Computed values

InTlBi2 in I-42d by GAM → DOS within ~0.2 eV of EF 0.253 states/eV per atom
Ca1 Ir2 La1 in Fm-3m by optB88-vdW → DOS within ~0.2 eV of EF 0.597 states/eV per atom, Fermi velocity averaged over the Fermi surface 6.084 10⁵ m/s
Cu4 Lu1 O8 Sc1 in I-4 by MACE-MPA-0 (machine-learned potential) → bulk elastic modulus 169 GPa
Cd2Zn3S2Se3 in R3m by PET-OMAD-S (machine-learned potential) → average volume per atom 23.3 Å^3/atom
Ag1 As1 Cs2 in Cmcm by PET-OMAD-S (machine-learned potential) → arithmetic mean of the Voigt and Reuss shear moduli 10.07 GPa, polycrystalline Young's modulus (Hill) 25.67 GPa, νH 0.275, polycrystalline longitudinal sound velocity 2.466 km/s, transverse elastic wave velocity in the polycrystal 1.375 km/s, θD from the mean sound velocity 139.4 K
Cs1 Rb1 S4 Sn1 Th1 in P2/m by HSE06 → calculated Eg 2.06 eV
Al3BAs3Sb in P3m1, on the lattice of Al3BP3Sb by PBEsol (remark: without LO-TO splitting) → ω_max(Γ) 569 1/cm
Ir1 Ru3 in Cmmm by PBEsol → intrinsic resistivity at 300 K 7.1 uOhm cm
Ca1 F6 Re1 in R-3 by PBEsol → second-order elastic constant C44 11.91 GPa, maximum site-projected spin moment 1.702 μB, νH 0.013, polycrystalline longitudinal sound velocity 2.290 km/s, transverse elastic wave velocity in the polycrystal 1.609 km/s, θD from the mean sound velocity 198.1 K
Mg7 Se6 Te1 in R3m by PBEsol → θD from the mean sound velocity 230.0 K
delta′-Ti2N in I41/amd, +2% biaxial strain in the (001) plane by AM05 → calculated Eg 0.00 eV
Ni1 Si4 Ti1 Zr2 in Pm by PET-OMat-S (machine-learned potential) → bulk elastic modulus 132 GPa